Q: What does DFT (r2SCAN) give for triclinic CoNa5O4F2 (P-1, triclinic)?
A: The density is 2.95 g/cm³, the energy above competing phases is 44 meV/atom and the cohesive energy is 3.82 eV/atom.

Task: estimate the r2SCAN+U result for AgCoF5 (C2/c).
Answer: density 4.93 g/cm³

Task: estimate the DFT (r2SCAN) result for CaLa6Au3 (P63mc).
Answer: density 7.52 g/cm³ and cohesive energy 4.14 eV/atom

Task: estimate the DFT-PBE result for LaNi2Pt3 (P6/mmm).
Answer: density 13.56 g/cm³, energy above competing phases -43 meV/atom, cohesive energy 5.73 eV/atom and states at Fermi level 0.88 per eV per atom

Q: What does r2SCAN+rVV10 give for triclinic Tl2PS3 (P-1, triclinic)?
A: The density is 5.52 g/cm³ and the cohesive energy is 3.39 eV/atom.

Q: What does DFT (r2SCAN) give for rhombohedral Cr8CdGe3Se16 (R3m, rhombohedral)?
A: The density is 5.24 g/cm³, the energy above competing phases is 50 meV/atom, the cohesive energy is 3.56 eV/atom and the states at Fermi level is 0.20 per eV per atom.

Task: estimate the DFT-PBE result for trigonal MoWTa2C3 (P3m1, trigonal).
Answer: density 13.62 g/cm³, energy above competing phases 79 meV/atom, cohesive energy 8.11 eV/atom and states at Fermi level 0.51 per eV per atom

Q: What does r2SCAN+rVV10 give for monoclinic HgK2IBr3 (P21, monoclinic)?
A: The density is 4.20 g/cm³ and the cohesive energy is 2.50 eV/atom.